First-principles data

We ran r²SCAN on C_i migration in Pt in Fm-3m, No. 225 (at the top of the highest barrier on the 3D diffusion pathway, 4 Pt neighboring C) (remark: run without spin, though r2SCAN would give the crystal moments) and found that its lower vibrational energy ħω of C perpendicular to the migration path (host atoms fixed) is 89 meV and its higher vibrational energy ħω of C perpendicular to the migration path (host atoms fixed) is 99 meV. When CH3I adsorbed on the Co/Si termination of CoSi2(110) is calculated with rev-vdW-DF2 (remark: this method missed its lab check on binding energies), the harmonic-oscillator adsorption free energy at 10 Pa, 200 °C is 0.31 eV, the harmonic-oscillator adsorption free energy at 10 Pa, 300 °C is 0.53 eV and the harmonic-oscillator adsorption free energy at 10 Pa, 400 °C is 0.75 eV. When HexSH adsorbed on bare Cu(111) (coverage 0.67 per nm², intact) is calculated with r2SCAN+rVV10, the total Bader charge summed over the adsorbate atoms, net of nuclear charge is 0.05 e and the work function shift upon adsorption is -0.90 eV. When the reaction Zr-O + H2O → Zr-OH + H-O of one molecule with one Zr-O bond in ZrSiO4 (amorphous) (for a single typical 2.23 Å bond, target Zr 7-fold coordinated by O, leaving O 4-fold by Zr at 97°, 109° and 140° to the bond) is calculated with r2SCAN+rVV10 (remark: a learned potential made the glass; other bonds change too), the ZPE correction to the energy of the reactant complex (relative to the isolated molecule and pristine glass) is 0.13 eV. When layered hexagonal (held flat) GaN with As on 8.33% of the anion sites (no applied stress or strain, modeled with a Ga48N44As4 cell) is calculated with PBEsol (remark: not checked against measurements), the total energy difference with respect to the wurtzite phase is 508.1 meV per formula unit. We ran B2GP-PLYP-D3(BJ)//ωB97X-D3(BJ) on the gas-phase dissociation InMeCl → InCl + CH3 (remark: not checked against measurements) and found that its BDE at 0 K is 0.49 eV. When 4H hexagonal CdHfO3 (stress-free) is calculated with PBEsol (remark: not checked against measurements; the 4H hexagonal cell's phonons weren't tested), the energy above the perovskite phase is 309.7 meV per formula unit. We ran LDA on Ruddlesden-Popper Sr3Ti2O7 with 2 La for Sr and 2 Na for Sr in 2 formula units (lowest arrangement found, stress-free, space group Cc, the ideal Ruddlesden-Popper cell's axes a ≤ b) (remark: not checked against measurements; includes local shifts around the defects) and found that its avg. Ti polar shift ∥ a is 0.006 Å, its avg. Ti polar shift ∥ b is 0.006 Å and its average c-axis polar displacement of titanium atoms is 0.099 Å. When Rh-site Ga at the energy barrier top for 1/6[11-2] shear on (111) in Rh in Fm-3m, No. 225 is calculated with RPBE on r2SCAN geometries (remark: not checked against measurements), the segregation energy at the site closest to the fault plane (negative = bound) is -0.106 eV. We ran ωB97M-V//ωB97X-D3(BJ) on the gas-phase dissociation SnH2(CF3) → SnH(CF3) + H (remark: not checked against measurements) and found that its BDE at 0 K is 1.90 eV. We ran DD-RSH-CAM on an interstitial C atom (C_i) in monoclinic HfO2 in P2_1/c, No. 14 (remark: a lower state may be missing; this method missed its lab check) and found that its E(4+/2+) - E_VBM is 2.95 eV and its E_CBM - E(4+/2+) is 3.83 eV. We ran r²SCAN on 4H-SiC (P63mc) with N on 6.25% of the C sites (3.0×10²¹ cm⁻³) (periodic array of neutral dopants, site beside 4 Si (quasi-cubic), at the undoped r2SCAN lattice, site symmetry 3m, no spin-orbit coupling) (remark: the same calculation in HSE06 missed its lab check; another form is close in energy, and other methods may prefer it) and found that its optical effective mass of the undoped host in the rigid-band approximation at the same electron concentration is 0.509 m_e and its unscreened ħω_p (undoped host, rigid bands, same electron concentration) is 2.86 eV. We ran r²SCAN on an interstitial N atom (N_i) in cubic AlP and found that its nearest-neighbour N–P distance, charge state +2 is 1.65 Å, its nearest-neighbour N–P distance, charge state 0 is 1.66 Å and its nearest-neighbour N–P distance, charge state -1 is 1.72 Å. When the etch step (*O)3SiF + H2(g) → (*O)2SiHF + *OH (H2 breaking the Si-O back bond) on α-cristobalite SiO2(101) with 4.9 single silanols per nm² (1.63 nm² cell) is calculated with transition-state theory on HSE06-D3(BJ)//r2SCAN+rVV10 with a ωB97M-V cluster correction (remark: r2SCAN+rVV10 missed its lab check on barriers), the log₁₀ of the barrier-crossing rate (s⁻¹ per free site) from the gas phase at 25 °C and 1 Torr is -40.6, the log₁₀ of the barrier-crossing rate (s⁻¹ per free site) from the gas phase at 250 °C and 1 Torr is -21.5 and the log₁₀ of the barrier-crossing rate (s⁻¹ per free site) from the gas phase at 600 °C and 1 Torr is -11.4. We ran rev-vdW-DF2 on CH3C(CH3)N(a) → CH3C(CH2)N(a) + H(a) on the Al-terminated (001) face of θ-CuAl2 (remark: this method missed its lab check) and found that its Ea from the adsorbed reactant is 0.97 eV. We ran rev-vdW-DF2//r2SCAN+rVV10 on the reaction Ga* + Hacnac(g) → Ga(acnac)* + H* (on O) (acnac = 4-iminopent-2-en-2-olate) at a top Ga atom (originally bonded to 3 O) on clean β-Ga2O3(010) (periodic surface cell, 1.37 nm² in area) (remark: not checked against measurements; the surface is metastable, as it has a lower form) and found that its ligand-uptake reaction energy is -2.83 eV. When an O atom (neighbours Ga at 1.85 Å (which has 3 O), In at 2.10 Å (5 O), In at 2.14 Å (5 O); 2.1 Å from the defect) at an O vacancy (charge +1; the missing O was bonded to 3 In and 1 Ga; nearest metals Ga at 1.5 Å, In at 1.9 Å, In at 2.3 Å, In at 2.9 Å and Ga at 3.7 Å) in amorphous InGaZnO_x (In/Ga/Zn molar ratio 3/2/1) is calculated with HSE06 on r2SCAN geometries (remark: a learned potential made the glass; this form is never the stable one in HSE06), the s-projected atomic spin population (PAW sphere) is 0.006 electrons and the np↑ − np↓ within the atomic PAW sphere is 0.050 electrons. We ran r2SCAN-D4//ωB97X-D3(BJ) on the ionizing collision of an electron with a free Si(O)H2 molecule producing SiH2 + O⁺ + 2e (remark: not checked against measurements) and found that its thermochemical reaction threshold ΔE(0 K) is 20.13 eV. We ran scalar-relativistic r2SCAN on an isolated pair of neutral Be and Rb atoms (lowest electronic state found, positive if the Rb end is positive) and found that its μ at 2.4 Å separation is 7.54 D, its μ at 2.6 Å separation is 7.94 D, its μ at 2.8 Å separation is 3.12 D and its μ at 3 Å separation is 3.52 D. We ran r2SCAN+rVV10//rev-vdW-DF2 on atomic O adsorbed on Ru(10-15) (remark: the same calculation in rev-vdW-DF2 missed its lab check) and found that its formation energy relative to H2O(g) and H2(g) is -0.83 eV. We ran HSE06 on Rh on Zr's site in monoclinic ZrO2 in P21/c (net spin 2 μB at charge +1 and 1 μB at charge 0) (remark: such values missed their lab check) and found that its 0 K emission peak width (FWHM) for capture of a CBM electron by the +1 charge state is 0.50 eV. When an O atom (in a molecule with no bond to the surface; bonded to H and C; accepting an H bond from O, donating an H bond to O) of intact adsorbed acetylacetone (enol) on hydroxylated α-Al2O3(0001) (15.3 bridging OH/nm²) (adsorbed at a surface density of 0.73 × 10¹⁴ per cm²) is calculated with r2SCAN on r2SCAN+rVV10 geometries, the net Bader charge of the oxygen atom in the ground state is -1.23 e, the final-state partial charge on O from Bader analysis, including the charge of the core hole is -0.73 e and the extra electrons in the adsorbate's Bader volumes with the core hole relative to the ground state (overestimate of charge transfer) is 0.09. We ran HSE06 (partly with r2SCAN force constants) + T-matrix and Boltzmann transport on As on In's site in wurtzite InN in P63mc (charge +2, no free-carrier scattering, 1e20 defects/cm³, averaged over directions) (remark: the same calculation in r2SCAN missed its lab check on dopants that give free carriers; the defect's scattering is probably a little low) and found that its lattice thermal conductivity κL at 300 K for a boundary mean free path of 20 nm is 9.81 W/m-K, its lattice thermal conductivity κL at 300 K for a boundary mean free path of 100 nm is 21.2 W/m-K and its lattice thermal conductivity κL at 300 K for a boundary mean free path of 1000 nm is 41.5 W/m-K. When an In atom (neighbours O at 2.09, 2.13, 2.14, 2.23 and 2.26 Å; nearest metal Zn at 3.26 Å; 2.48 Å from the defect) at an O vacancy (charge +1; the missing O was bonded to 1 In, 2 Ga and 1 Zn; nearest metals Ga at 1.7 Å, Zn at 1.9 Å, In at 2.5 Å, Ga at 2.7 Å and Ga at 3.0 Å) in amorphous InGaZnO_x (In/Ga/Zn molar ratio 1/3/6) is calculated with LAK on r2SCAN geometries (remark: not checked against measurements; a learned potential made the glass; it may ionize in a larger cell; the isotropic part lacks core polarization; this form is never the stable one in HSE06), the a_iso(¹¹⁵In) is 365 MHz, the smallest-magnitude eigenvalue of the In-115 hyperfine matrix is 360 MHz, the ¹¹⁵In A-tensor principal value (middle by absolute value) is 363 MHz and the largest-magnitude principal value of the ¹¹⁵In hyperfine tensor is 374 MHz.